Simulation summary

* AlGaTe2 (space group Cm), -3% biaxial strain in the (001) plane: r²SCAN+D3(BJ) harmonic average of the effective mass of holes over crystal directions 0.343 mₑ, total energy per atom referenced to zero strain 16.75 meV atom⁻¹, half-trace of the in-plane stress tensor (compression negative) -3.046 GPa
* PbSr₂Sb₂ (space group Cmc2₁): vdW-DF-cx harmonic average of the effective mass of holes over crystal directions 0.297 mₑ
* Cs₂SiH₆ (space group Fm3̄m), [001] axis strained uniaxially by -1%: DFT-LDA (remark: doubtful) harmonic average of the effective mass of holes over crystal directions 1.493 mₑ
* Al₇GaP₂As₆ (space group Pm): GGA-PBEsol harmonic average of the effective mass of holes over crystal directions 0.246 mₑ
* CdGeO₃ (space group R3̄c): TASK harmonic average of the effective mass of holes over crystal directions 1.851 mₑ, median optical transition energy E_med 11.25 eV
* SnZnNa₂Se₄ (space group I4̄2m), at 4 GPa: LMBJ harmonic average of the effective mass of holes over crystal directions 0.682 mₑ
* Sr₂TeI₂ (space group R3̄m): LDA (VWN) harmonic average of the effective mass of holes over crystal directions 0.657 mₑ
* SnBi₂CaO₆ (space group P6̄m2): GGA-PBEsol harmonic average of the effective mass of holes over crystal directions 1.693 mₑ
* Ga2BN3 (space group Imm2), at 7.5 GPa: r²SCAN harmonic average of the effective mass of holes over crystal directions 0.500 mₑ
* C6H5I2N (space group P212121), +1% biaxial strain in the (010) plane: rVV10 harmonic average of the effective mass of holes over crystal directions 3.492 mₑ, total energy per atom referenced to zero strain 0.119 meV atom⁻¹, half-trace of the in-plane stress tensor (compression negative) 0.143 GPa
* BaKP (space group F4̄3m), ε_biax = +2.4% in the (110) plane: DFT-LDA harmonic average of the effective mass of holes over crystal directions 1.092 mₑ, total energy per atom referenced to zero strain 5.734 meV atom⁻¹, half-trace of the in-plane stress tensor (compression negative) 1.113 GPa
* ordered CaI₁.₅Br₀.₅ (space group P3̄m1): GGA-PBEsol harmonic average of the effective mass of holes over crystal directions 0.599 mₑ, C11 -2.56 GPa, C12 87.11 GPa, C13 11.10 GPa, C33 25.78 GPa
* C₆H₂B₂Cl₂Se₄ (space group P1̄): r²SCAN+D3(BJ)-ATM (remark: doubtful) harmonic average of the effective mass of holes over crystal directions 3.323 mₑ
* wurtzite GaP (space group P63mc), at 4 GPa: GGA-PBEsol harmonic average of the effective mass of holes over crystal directions 0.280 mₑ [measured: GaP (F-43m) at ambient pressure: hole mass = 0.6 m_e (single value)]
* WMn₃O₆ (space group R3̄), [112̄0] axis strained uniaxially by -1.5%: rSCAN (remark: not the ground state; doubtful) harmonic average of the effective mass of holes over crystal directions 2.179 mₑ
* Bi₂Sb₂STe₅ (space group R3m), [112̄0] axis strained uniaxially by +2%: rSCAN harmonic average of the effective mass of holes over crystal directions 0.833 mₑ